free-standing (-111) slab of monoclinic (P21/c) HfO2 with 6 cation layers, with 2 H2O taken up on each face, doped with 1 Ti for Hf per 44 Å² cell, dopants in the second cation layer by r2SCAN+rVV10 (remark: not checked against measurements) => energy of solution of rutile TiO2 with formation of monoclinic HfO2 0.308 eV per Ti